According to r2SCAN meta-GGA, In4PtPd3 (space group R-3m) has a states at the Fermi level per eV per atom of its element (Pd 4d) of 0.20, a states at the Fermi level per eV per atom of its element (Pt 5d) of 0.26, a states at the Fermi level per eV per atom of its element (In 5s) of 0.077 and a states at the Fermi level per eV per atom of its element (In 5p) of 0.28.
According to r2SCAN meta-GGA, PdGdSb (space group P63mc) has a states at the Fermi level per eV per atom of its element (Gd 5d) of 0.14, a states at the Fermi level per eV per atom of its element (Gd 4f) of 0.018, a states at the Fermi level per eV per atom of its element (Pd 4d) of 0.038, a states at the Fermi level per eV per atom of its element (Sb 5s) of 0.002 and a states at the Fermi level per eV per atom of its element (Sb 5p) of 0.073.
At the r2SCAN+rVV10 level, Y5Sn2Bi2 (space group Cmce) shows a states at the Fermi level per eV per atom of its element (Y 4d) of 0.93, a states at the Fermi level per eV per atom of its element (Sn 5s) of 0.007, a states at the Fermi level per eV per atom of its element (Sn 5p) of 0.098, a states at the Fermi level per eV per atom of its element (Bi 6s) of 0.007 and a states at the Fermi level per eV per atom of its element (Bi 6p) of 0.051.
According to r2SCAN meta-GGA, Ir2RhV (space group Amm2) has a states at the Fermi level per eV per atom of its element (V 3d) of 0.31, a states at the Fermi level per eV per atom of its element (Rh 4d) of 0.42 and a states at the Fermi level per eV per atom of its element (Ir 5d) of 0.36.